Simulation summary

Task: estimate the r2SCAN-D4//ωB97X-D3(BJ) result for the gas-phase dissociation NbO(OH)(OiPr)2 → NbO(OiPr)2 + OH (remark: not checked against measurements).
Answer: bond dissociation energy at 0 K 5.07 eV

Q: What does ωB97M-V//ωB97X-D3(BJ) give for the gas-phase dissociation La(SiMe3)Cl2 → LaCl2 + SiMe3 (remark: not checked against measurements)?
A: The bond dissociation energy at 0 K is 2.46 eV.

Task: estimate the ωB97M-V//ωB97X-D3(BJ) result for loss of the Me-amd ligand from gas-phase Mg(OH)(Me-amd) to give Mg(OH) (Me-amd: N,N'-dimethylacetamidinato) (remark: not checked against measurements).
Answer: bond dissociation energy at 0 K 4.37 eV

Q: What does r2SCAN-D4//ωB97X-D3(BJ) give for the gas-phase dissociation PMe2(OiPr) → PMe2 + OiPr (remark: not checked against measurements)?
A: The bond dissociation energy at 0 K is 3.38 eV.

Task: estimate the CCSD(T)//ωB97X-D3(BJ) result for the gas-phase dissociation MgCp(vinyl) → Mg(vinyl) + Cp (remark: not checked against measurements).
Answer: bond dissociation energy at 0 K 3.73 eV

Q: What does ωB97M-V//ωB97X-D3(BJ) give for the gas-phase dissociation ScH(NMe2)2 → ScH(NMe2) + NMe2 (remark: not checked against measurements)?
A: The bond dissociation energy at 0 K is 3.83 eV.

Q: What does ωB97M-V//ωB97X-D3(BJ) give for the gas-phase dissociation Mo(C2Me2)(CO)5 → Mo(C2Me2)(CO)4 + CO (C2Me2: 2-butyne) (remark: not checked against measurements)?
A: The bond dissociation energy at 0 K is 0.84 eV.

Q: What does r2SCAN-D4//ωB97X-D3(BJ) give for the gas-phase dissociation In(NH2)(NHtBu)2 → In(NH2)(NHtBu) + NHtBu (remark: not checked against measurements)?
A: The bond dissociation energy at 0 K is 2.49 eV.